{"formula": "monoclinic HfO2", "sg": "#14", "case": "Ta_Hf–Ca_Hf complex, charge -2, spin 1/2, about C1 symmetry, nucleus: Hf with 7 O at 2.05 to 2.24 Å, 3.41 Å from the atom with the most spin", "xc": "DD-PBE0 on HSE06 geometries", "remark": "hardly checked against measurements for such a metal; the isotropic part lacks core polarization", "isotropic component of the ¹⁷⁷Hf hyperfine tensor [MHz]": 19.0, "axial part (A∥ − A_iso)/2 of the ¹⁷⁷Hf hyperfine tensor [MHz]": -0.32}
{"formula": "dimerized Si(100) (2×1) fully covered by OH/H pairs, one per dimer, with the OH groups in line along one side of the row", "case": "Nb atom (bonded to 5 Cl, and to O of the surface) of intact adsorbed NbCl5, adsorption density 0.85 nm⁻²", "xc": "PBEsol ΔSCF on r2SCAN+rVV10 geometries", "remark": "not checked against measurements; the surface is metastable, as it has a lower form; less sure, as electrons probably drifted into a level that the hole pulls down; less sure for a transition metal in a compound", "XPS chemical shift of Nb 3d5/2 vs. Nb bonded to 5 Cl in NbCl5(g) [eV]": -3.43}
{"formula": "homogeneous gas-phase step Sc(N(CH3)2)3 + H ⟶ H2 + Sc(CH3NCH2)(N(CH3)2)2", "xc": "ωB97M-V//ωB97X-D3(BJ)", "remark": "this method missed its lab check on activation energies", "H(TS) − H(separated reactants) at 298 K on the doublet (S = 1/2) surface [kJ/mol]": -28.2}
{"formula": "clean Cu(111) surface", "case": "C atom (in C2H6In; bonded to 3 H and In; one of 2 alike) of the adsorbed product of the step InMe3 → InMe2* + Me*, adsorption density 1.14 nm⁻²", "xc": "PBEsol ΔSCF on r2SCAN+rVV10 geometries", "remark": "its lab check passed, but had no case like this; the product may have lower forms", "BE(C 1s) relative to the Fermi edge with single-line experimental calibration [eV]": 283.15}
{"formula": "α-cristobalite SiO2(101) with 4.9 single silanols per nm²", "case": "etch step (*NH)2(*O)SiF + HF(g) + HF(g) → (*NH)2SiF2 + *OH + HF(g) (HF breaking the Si-O back bond, with a second HF as the proton's relay; NH in place of two of the site's O neighbours), 1.63 nm² cell", "xc": "rev-vdW-DF2//r2SCAN+rVV10", "remark": "not checked against measurements; a better way to the gas may need less", "energy required to desorb the volatile reaction product [eV]": 0.49}
{"formula": "Si0.5Ge0.5(100)-(2×1), with one H on each dimer atom", "case": "etch step (*GeH)(*Si)2SiH + Cl2(g) → (*GeH)(*Si)SiHCl + *SiCl (Cl2 breaking the Si-Si back bond), at the Si that starts bonded to H at 1.49, Si at 2.35, Si at 2.36 and Ge at 2.46 Å, whose 2.36 Å bond breaks, 1.22 nm² cell", "xc": "r2SCAN+rVV10", "remark": "its k-points omit Γ, so the gap may be too wide; one random arrangement of the alloy", "energy of the highest occupied state of the initial slab, referenced to vacuum [eV]": -5.06, "slab LUMO energy vs. vacuum before the reaction step [eV]": -3.37, "position of the slab's highest occupied electronic level after the step and loss of any gaseous product (vacuum level set to zero) [eV]": -5.38, "lowest unoccupied orbital energy ε_LUMO of the slab relative to E_vac (post-step, any volatile product removed) [eV]": -3.65}
{"formula": "amorphous In-Zn mixed oxide with a molar In-to-Zn ratio of 1:1", "case": "O atom (bonded to 2 In and 2 Zn at 2.00 to 2.24 Å), defect-free, melt-quenched sample 6", "xc": "r2SCAN", "remark": "such values missed their lab check; a learned potential made the glass; the sign means little, as η is near 1", "¹⁷O NMR quadrupolar coupling parameter C_Q [MHz]": -2.24, "ηQ": 0.95}
{"formula": "HfSiO4", "sg": "#141", "case": "Vac_O–Vac_Hf complex, charge 0, atom: O with 1 O at 1.49 Å and 1 Si at 1.70 Å, 1.9 Å from the defect", "xc": "PBEsol ΔSCF on r2SCAN geometries", "remark": "such values missed their lab check; less sure, as charge may have moved towards the hole", "O 1s BE shift vs. pristine crystal [eV]": 1.60}
{"formula": "Mo-for-Si substitution at the Σ5 (310)[001] STGB of fluorite-structured CoSi2", "case": "solute coverage 1.12 atoms/nm²", "xc": "LAK + Landauer transport", "remark": "the same calculation in r2SCAN missed its lab check on pure metals' clean boundaries; a lower structure may exist; may not be converged", "solute-induced increase in specific grain boundary resistance [fΩ m²]": 0.1, "ASR (area-specific resistance) [fΩ m²]": 2.58, "average probability of electron reflection [%]": 67.0, "Landauer conductance per unit area [×10¹⁵ S/m²]": 0.2599}
{"formula": "β-Si3N4", "case": "Si_N–Al_Si complex, at the N site with 3 Si neighbors (average distance 1.73 Å), spin moment 0 μB in the +2 charge state and 1 μB in the +1 charge state", "xc": "HISS", "remark": "it has rearranged away from the named sites; one charge is never the lowest (negative U); this method missed its lab check", "trap level Et − Ev (+2/+1) [eV]": 2.20, "trap depth Ec − Et (+2/+1) [eV]": 4.43}
{"formula": "rhombohedral LaAlO3", "sg": "R-3c", "case": "interstitial Br, in the lowest form on its migration path", "xc": "r2SCAN", "remark": "rough, as the host's stress is far from linear; a rival form or path lies close; depends on the cell's size; not checked against measurements", "relaxation volume for q = +1, EF at the VBM [Å^3]": 33.7, "charge-state +1 relaxation volume, Fermi level pinned to the conduction band edge [Å^3]": 32.8}
{"formula": "Mo substituting for Ti at the coincidence interface of C54 TiSi2(001) with Si-terminated 3C-SiC(111)", "case": "substituting for Ti 0.8 Å from the interface plane, one solute atom per 0.59 nm², matched at 3:7 surface cells, rotated by 10.7°, SiC strained by 1.6% and 1%, with a the shortest axis and c the longest", "xc": "r2SCAN", "remark": "not checked against measurements; an idealized interface, with no sites tried inside the SiC", "energy of the segregated solute minus that of the solute on a substitutional site in bulk TiSi2 [eV]": 0.75}